Simulation summary

r²SCAN ΔSCF on r²SCAN+rVV10 geometries gives a surface O atom (bonded to H and Hf, and to Sn of the adsorbate; level with the adsorbate-free surface's top heavy atom; one of 2 alike) beside reacted Sn(NMe2)4 (turned into C8H25N4Sn (with H from the slab, on Hf and O)) on HfO2(-111) (monoclinic, hydroxylated, 2.3 terminal OH + 2.3 bridging OH + 2.3 H2O per nm²) (surface coverage 0.76 nm⁻²) (remark: its lab check passed, but had no case like this; other products may be lower) an EB(O 1s) (adsorbate-free surface E_vac = 0, calibrated to one experimental line) of 536.48 eV, an O 1s core-level shift with respect to the substrate line of 1.74 eV, an initial-state contribution to the O 1s core-level shift relative to the substrate peak of 0.89 eV and a final-state contribution to the O 1s core-level shift relative to the substrate peak of 0.85 eV.
r²SCAN ΔSCF on r²SCAN+rVV10 geometries gives an O atom (in Cl2OW; bonded to W) of reacted WOCl4 (split into Cl2OW (on Al and O) and 2 × Cl (on Al)) on pristine α-Al2O3(0001) (surface coverage 0.73 nm⁻²) (remark: its lab check passed, but had no case like this; other products may be lower; less sure, as electrons probably drifted into a level that the hole pulls down) an EB(O 1s) (adsorbate-free surface E_vac = 0, calibrated to one experimental line) of 536.71 eV, an O 1s core-level shift with respect to the substrate line of 1.37 eV and a final-state contribution to the O 1s core-level shift relative to the substrate peak of -0.92 eV.
HSE06 ΔSCF on r²SCAN+rVV10 geometries predicts that an O atom (in a molecule with no bond to the surface; bonded to H and C; accepting an H bond from O, donating an H bond to O; one of 2 alike) of intact adsorbed ethylene glycol on α-cristobalite SiO2(101) with 4.9 single silanols per nm² (coverage 0.61 per nm²) (remark: its lab check passed, but had no case like this) has an EB(O 1s) (adsorbate-free surface E_vac = 0, calibrated to one experimental line) of 539.03 eV and an O 1s core-level shift with respect to the substrate line of 1.08 eV.
HSE06 ΔSCF on r²SCAN+rVV10 geometries predicts that a surface O atom (bonded to 3 Zn, and to Xe of the adsorbate; 1.4 Å below the adsorbate-free surface's top heavy atom) beside reacted XeF2 (split into FXe (on O) and F (on Zn)) on fluorinated ZnO(10-10) (wurtzite) with F at 11.9 per nm² (surface coverage 0.75 nm⁻²) (remark: its lab check passed, but had no case like this; the surface is metastable, as it has a lower form; other products may be lower) has an EB(O 1s) (adsorbate-free surface E_vac = 0, calibrated to one experimental line) of 537.56 eV and an O 1s core-level shift with respect to the substrate line of 0.32 eV.
HSE06 ΔSCF on r²SCAN+rVV10 geometries predicts that a surface O atom (bonded to 4 La; 1.1 Å below the adsorbate-free surface's top heavy atom) beside reacted H2S (split into SH (on La) and H (on O)) on bare hexagonal La2O3(0001) (coverage 0.83 per nm²) (remark: its lab check passed, but had no case like this; other products may be lower; a little less sure, as it converged slowly) has an EB(O 1s) (adsorbate-free surface E_vac = 0, calibrated to one experimental line) of 532.85 eV.
r²SCAN ΔSCF on r²SCAN+rVV10 geometries predicts that a surface O atom (bonded to Ti, and to Si of the adsorbate; 0.4 Å above the adsorbate-free surface's top heavy atom) beside reacted SiH2I2 (split into H2ISi (on O) and I (on Ti)) on hydroxylated anatase TiO2(001) surface (4.7 terminal OH/nm²) (surface coverage 0.78 nm⁻²) (remark: its lab check passed, but had no case like this; the real surface's full reconstruction is left out; other products may be lower) has an EB(O 1s) (adsorbate-free surface E_vac = 0, calibrated to one experimental line) of 536.08 eV, an O 1s core-level shift with respect to the substrate line of 0.43 eV, an initial-state contribution to the O 1s core-level shift relative to the substrate peak of -0.44 eV and a final-state contribution to the O 1s core-level shift relative to the substrate peak of 0.87 eV.
PBEsol ΔSCF on r²SCAN+rVV10 geometries gives an O atom (in C4H13HfN2O; bonded to H and Hf, and to Zr of the surface) of the adsorbed product of the step O-Hf(NMe2)3* + H2O → O-Hf(NMe2)2(OH)* + HNMe2 (earlier: Hf(NMe2)4 binds at O-H and loses NMe2 as HNMe2) on monoclinic ZrO2(-111) hydroxylated to 4.5 bridged OH groups/nm² (surface coverage 0.75 nm⁻²) (remark: its lab check passed, but had no case like this; the product may have lower forms) an EB(O 1s) (adsorbate-free surface E_vac = 0, calibrated to one experimental line) of 536.84 eV and an O 1s core-level shift with respect to the substrate line of 2.02 eV.